Computed values

amorphous InGaZnO₄ with a low mass density of 5.24 g cm⁻³, Ga atom (neighbours O at 1.79, 1.81, 1.85 and 1.86 Å; nearest metal In at 2.88 Å), defect-free, quenched sample 6 by r2SCAN ΔSCF (remark: not checked against measurements; a learned potential made the glass) → core-level Ga 2p binding-energy shift (relative to its element's mean in the defect-free film) -0.32 eV